DFT (r2SCAN) run on Zr2RhPt3Si4 in P-4m2 finished: nearest neighbours (Pt–Si) = 2.36 Å, nearest neighbours (Rh–Si) = 2.44 Å, nearest neighbours (Zr–Si) = 2.87 Å
DFT (r2SCAN) run on rhombohedral Mg2Pd4SnSb in R-3m, no. 166 finished: reflectance (450 nm) = 42 %, reflectance (550 nm) = 31 %, reflectance (633 nm) = 27 %, reflectance (650 nm) = 39 %
DFT (r2SCAN) run on monoclinic TlV(SeO4)2 in C2/m, no. 12 finished: sizes of spin moments (with spin-orbit coupling, V) = 1.51 μB
DFT (r2SCAN) run on hexagonal DyIr3B2 in P6/mmm, no. 191 finished: resistivity times mean free path along worst axis = 25.6 ×10⁻¹⁶ Ω m²